TiCu2Al (Fm-3m), Ga substituting for Ti, 25% Ga by r2SCAN => DOS within ~0.4 eV of E$_{F}$ 0.406 states/eV per atom
NiZnGeO$_{4}$ (Cmcm), O-site F (3-fold site), doped with 12.5% fluorine by r2SCAN (remark: not the ground state) => length of lattice vector a 5.538 Å, b-axis length 9.029 Å, c-axis length 6.160 Å, ⟨d$_{NN}$⟩ (dopant site, 3-fold coordination) 2.061 Å, volume change per atom 2.282 %